Simulation summary

## Rb$_{2}$BrF$_{3}$ (C2/m)
HSE06 results
computed minimum direct band gap: 5.05 eV

## Ra2BiNbO6 (R-3)
HSE06 results
computed minimum direct band gap: 3.36 eV